DFT results

Y2ZrRh3 in P-3m1, Sr substituting for Y, 1 in 12 by DFT-r2SCAN -> substitution energy 1.59 eV
MnBiNbO$_5$ in P1, Pb substitutional on Bi, 1/4 substitution by DFT-HSE06 -> substitution energy 0.14 eV
InAl$_5$P$_3$Sb$_3$ in P3m1, Zn substitutional on In, 1/4 substitution by r²SCAN+rVV10 -> substitution energy -0.47 eV
Mo$_6$PtNi in P4/mmm, Re substitutional on Mo (next to 8 Mo and 4 Ni), 1/24 substitution by DFT-PBEsol -> substitution energy -0.38 eV
BaNiO3 in P63mc, Mo substituting for Ni, 1 in 6 by DFT-HSE06 -> substitution energy -4.86 eV
HfSn$_2$Pt$_2$S$_{10}$ in P3m1, Sb substitutional on Sn (site 1 of 2), 1/6 substitution by r²SCAN+rVV10+SOC -> substitution energy 1.28 eV
Ge$_4$SSe$_3$ in P2$_1$, Sb substitutional on Se (site 1 of 3), 1/12 substitution by optB88-vdW (remark: doubtful: it includes the strain energy of another functional's geometry) -> substitution energy 1.68 eV
CuRh$_2$O$_4$ in Fd$\bar{3}$m, N substitutional on O, 1/16 substitution by DFT-PBEsol (remark: doubtful: the cell isn't fully relaxed) -> substitution energy 2.01 eV